First-principles data

Formula	System	Theory	Remark	min. O-Mo bond distance [angstrom]	max. O-Mo bond distance [angstrom]	Length of the O-Ru bond to the adsorbed species [angstrom]
Mo(110), with half a layer of O in threefold hollows (2×1)	surface O atom (bonded to 3 Mo, and to Ru of the adsorbate; 0.1 Å above the adsorbate-free surface's top heavy atom) beside reacted (benzene)(1,3-cyclohexadiene)ruthenium (split into C6H8Ru (on Mo and O) and C6H6 (with no bond to the surface)), coverage 0.89 per nm²	r2SCAN+rVV10	other products may be lower	2.02	2.23	2.13